Computed values

the step in which adsorbed CH2C and adsorbed O react to give adsorbed CHC and adsorbed OH on Cu(111) was studied in harmonic transition-state theory on RPBE//rev-vdW-DF2, where its log10 of the forward rate constant in s⁻¹ (200 °C, per site at unit coverages) equals 5.4, its log10 of the forward rate constant in s⁻¹ (300 °C, per site at unit coverages) equals 6.7, its log10 of the forward rate constant in s⁻¹ (400 °C, per site at unit coverages) equals 7.6 and its log10 of the backward rate constant in s⁻¹ (300 °C, per site at unit coverages) equals 5.9.
Within harmonic transition-state theory on r²SCAN+rVV10//rev-vdW-DF2, H2O* dissociation to OH* + H* over ε-TaN(10-11) with N termination (remark: the same calculation in rev-vdW-DF2 missed its lab check on barriers) is found to have a log10 of the forward rate constant in s⁻¹ (200 °C) of 11.6, a log10 of the forward rate constant in s⁻¹ (300 °C) of 11.7, a log10 of the forward rate constant in s⁻¹ (400 °C) of 11.8, a log10 of the backward rate constant in s⁻¹ (300 °C, per site at unit coverages) of -5.0 and a log10 of the reaction probability per collision from the gas (300 °C) of 0.0.